Computed values

[LDA] vanadium phosphide, thin (101̄0)-oriented layer, about 8 Å thick, with S for the outermost P (remark: doubtful): work function = 4.64 eV
[PBE+D3(BJ)] beta-silicon nitride, C substituting for N (site 2 of 2), 12.5% C: computed maximum bandgap in the neighbourhood of the Fermi energy = 2.565 eV, computed highest occupied to lowest unoccupied eigenvalue gap = 0.277 eV [experimental value: undoped Si3N4 (amorphous): band gap 5.0 eV (approximate value)]
[LDA] zinc-blende AlP (F-43m), (110) surface, 7.7 Å film: electron affinity χ = 4.63 eV
[PET-OMAD-S (machine-learned potential)] tetragonal PbZnSc₂ (P4/mmm, No. 123), (110) surface, 9.8 Å film: surface energy γ = 0.95 J/m2
[MACE-MPA-0 (machine-learned potential)] tetragonal InTlClBr (P4mm, No. 99): mean atomic volume = 32.7 A^3/atom
[PBE] monoclinic AlGaIn₃Sb₅ (Pm, No. 6): mean atomic volume = 33.9 A^3/atom
[PBEsol+D3(BJ)] tetragonal cupric oxide (P4₂/mmc, No. 131), (101) surface, 10.1 Å film (remark: doubtful: it includes the strain energy of another functional's geometry): surface energy γ = 1.14 J/m2
[PBE] α-Bi2Pd (C2/m), (001) surface, 11.2 Å film: density of states N(E) averaged over approximately EF ± 0.2 eV = 0.499 states/eV per atom
[LDA] monoclinic Au₅Fe₃ (P2/m, No. 10): average distance between Au and its 12 nearest neighbours = 2.777 angstrom
[PBE0@PBE] stishovite (SiO2) (P42/mnm), P substituting for O, 1 in 16: computed highest occupied to lowest unoccupied eigenvalue gap = 2.896 eV, total spin magnetic moment of the cell = 1 μ_B, maximum site-projected spin moment = 0.344 μ_B
[PBE] rhombohedral ZnMgSi₂O₆ (R3, No. 146): length of lattice vector a = 4.794 angstrom, c-axis lattice parameter = 13.87 angstrom, theoretical density = 4.366 g/cm^3, mean NN distance = 1.832 angstrom, average distance between Si and its 6 nearest neighbours = 1.813 angstrom
[SevenNet-l3i5+D3(BJ) (machine-learned potential)] trigonal Hg₂Cd₄S₃Se₃ (P3m1, No. 156), neutral Se antisite on the S site (next to 1 Cd and 3 Hg), 36-atom cell, from the pure elements: ΔEf = 0.11 eV
[r2SCAN+D3(BJ)] orthorhombic GeAsSe (Pnna, No. 52), 2D sheet, 3 layers: ionization potential (IP) = 5.86 eV
[PBE] monoclinic Ti₃LaSi₄ (Pm, No. 6), Sb substituting for Si (site 3 of 4), 25% Sb: density of states N(E) averaged over approximately EF ± 0.4 eV = 0.652 states/eV per atom
[r2SCAN] NaLiCa2H2Si2O8 (P1) (remark: doubtful: it includes the strain energy of another functional's geometry): ΔE_mix vs. P21 NaCaHSiO₄ and P21 LiCaHSiO₄ = 2.249 meV atom⁻¹
[PBE0] rhombohedral BiSbSe₃ (R3m, No. 160), neutral Sb vacancy defect, 35-atom cell: computed highest occupied to lowest unoccupied eigenvalue gap = 0.895 eV, maximum site-projected spin moment = 0.048 μ_B
[PBE] orthorhombic PbMg (Pmma, No. 51), (001) surface, 21.4 Å film: work function = 3.99 eV
[r2SCAN] monoclinic Ge₃Si (C2/m, No. 12), (100) surface, 19.5 Å film, hydrogen-capped: film thickness t between the outermost non-hydrogen atom centers = 16.92 angstrom, d_min (non-H atoms only) = 2.348 angstrom
[rev-vdW-DF2] 3R-MoS2 (R3m), sheet, 4 layers (remark: doubtful): electron affinity χ = 4.42 eV [experimental value: MoS2 (P63/mmc): electron affinity 4 eV]
[r2SCAN] Sn₄Au, thin (001)-oriented layer, about 10 Å thick, with Sb for the outermost Sn: density of states N(E) averaged over approximately EF ± 0.2 eV = 0.357 states/eV per atom
[WC] rhombohedral yttrium orthoaluminate (R3̄c, No. 167), (112̄0) surface, 5.3 Å film: computed lowest direct bandgap = 4.170 eV
[PBEsol] RuHf, thin (110)-oriented layer, about 11 Å thick, with Be for the outermost Hf: density of states N(E) averaged over approximately EF ± 0.2 eV = 0.501 states/eV per atom
[rev-vdW-DF2] rhombohedral Zn₃Cd₂S₅ (R3m, No. 160) (remark: doubtful: it includes the strain energy of another functional's geometry): formation energy = -0.82 eV per atom
[PBE] hexagonal AgYSi (P6̄2m, No. 189): theoretical density = 6.186 g/cm^3, mean NN distance = 2.784 angstrom, length of lattice vector a = 7.056 angstrom, c-axis lattice parameter = 4.200 angstrom, average distance between Si and its 9 nearest neighbours = 2.861 angstrom
[r2SCAN+rVV10] half-Heusler yttrium platinum antimonide, (110) surface, 9.2 Å film: work function = 3.62 eV
[HSE06@PBE] alpha-cesium lead bromide: computed VBM–CBM gap = 2.15 eV
[PBEsol] monoclinic AlBNP (Cm, No. 8): formation energy = -0.41 eV per atom
[PBEsol] orthorhombic iron monoboride (Pnma, No. 62), (001) surface, 5.9 Å film: surface energy γ = 3.28 J/m2
[PBE+D3(BJ)] rhombohedral As₃P (R3̄m, No. 166): mean atomic volume = 19.9 A^3/atom
[PBEsol] Ga4Ta3NbO16 (I-42m): formation energy = -2.41 eV per atom
[r2SCAN] tetragonal CoPtFeMn (P4mm, No. 99), (110) surface, 6.1 Å film (remark: doubtful: it includes the strain energy of another functional's geometry): surface energy γ = 2.06 J/m2
[PBEsol] tetragonal ZnLiKS₂ (I4̄m2, No. 119), (100) surface, 5.9 Å film: ionization potential (IP) = 4.53 eV